Computed values

Crystal; Method; Remark; Result
ErSb(100) [Fm-3m] deposited on GeO2(100) [P42/mnm]; r2SCAN+rVV10; this method failed a lab check: work of separation; interface separation energy 1.32 J m⁻²
MoO2(10-1) [P21/c] deposited on ZnS(110) [F-43m]; r2SCAN+rVV10; this method failed a lab check: work of separation; interface separation energy 0.22 J m⁻²
Ba2ZnO3(001) [C2/c] deposited on MgO(100) [Fm-3m]; r2SCAN+rVV10; -; "interface separation energy 0.77 J m⁻²; shortest nearest-neighbor distance across the interface 2.01 Å; interfacial dipole energy -0.74 eV"
CuAlS2(110) [I-42d] deposited on AlInAs2(100) [P-4m2] [zincblende (110)]; r2SCAN+rVV10; -; "interface separation energy 0.52 J m⁻²; shortest nearest-neighbor distance across the interface 2.28 Å; interfacial dipole energy 0.65 eV"
CdSiAs2(110) [I-42d] deposited on CdTe(110) [F-43m]; r2SCAN+rVV10; -; "interface separation energy 0.46 J m⁻²; shortest nearest-neighbor distance across the interface 2.57 Å; interfacial dipole energy 0.09 eV"
InS(010) [Pnnm] deposited on CdSe(110) [F-43m]; r2SCAN+rVV10; -; "interface separation energy 0.72 J m⁻²; shortest nearest-neighbor distance across the interface 2.51 Å; interfacial dipole energy 0.86 eV"
C2/c CaAl4O7(100) on Pnma SrCaSn(100); r2SCAN+rVV10; -; "interface separation energy 1.00 J m⁻²; shortest nearest-neighbor distance across the interface 2.18 Å; interfacial dipole energy -0.43 eV"
TiAl(101) on top of CaZrO3(001); r2SCAN+rVV10; this method failed a lab check: a work of adhesion's change between two substrates; "work of interfacial separation per unit area 1.80 J m⁻²; adhesion work (no more than twice the surface energy of the metal) 1.80 J m⁻²; wetting angle 97 degrees"
BP(110) [F-43m] deposited on GaBO3(10-11) [R-3c]; r2SCAN+rVV10; -; "interface separation energy 1.24 J m⁻²; shortest nearest-neighbor distance across the interface 1.46 Å; interfacial dipole energy 0.83 eV"
Cu(111) on top of Ta-terminated tungsten carbide-structured TaN(10−11); r2SCAN+rVV10; -; "work of interfacial separation per unit area 3.65 J m⁻²; adhesion work (no more than twice the surface energy of the metal) 3.65 J m⁻²; wetting angle 14 degrees; interface distance d_int 2.28 Å"
Ti3Ge(100) [I-4] deposited on HfO2(100) [Pca21]; r2SCAN+rVV10; this method failed a lab check: work of separation; interface separation energy 2.61 J m⁻²
Y2C3(110) [I-43d] deposited on ScPt(110) [Pm-3m]; r2SCAN+rVV10; -; "interface separation energy 1.83 J m⁻²; shortest nearest-neighbor distance across the interface 2.15 Å; contact potential difference Φ(film) − Φ(substrate) -0.94 eV"
TaO2(100) [P42/mnm] deposited on Cu3Al(001) [Pmmn]; r2SCAN+rVV10; -; "interface separation energy 1.14 J m⁻²; shortest nearest-neighbor distance across the interface 1.77 Å; contact potential difference Φ(film) − Φ(substrate) 0.59 eV"
P4/nmm BaHfN2(001) on F-43m ZnS(110); r2SCAN+rVV10; -; "interface separation energy 0.33 J m⁻²; shortest nearest-neighbor distance across the interface 3.24 Å; interfacial dipole energy -1.20 eV"
CdCl2(0001) [R-3m] deposited on ZnO(0001)A [P63mc]; r2SCAN+rVV10; -; "interface separation energy 0.75 J m⁻²; shortest nearest-neighbor distance across the interface 2.08 Å; interfacial dipole energy -0.43 eV"
I41/a HfGeO4(001) on P42/nmc HfO2(001); r2SCAN+rVV10; -; "interface separation energy 3.37 J m⁻²; shortest nearest-neighbor distance across the interface 2.12 Å; interfacial dipole energy -0.41 eV"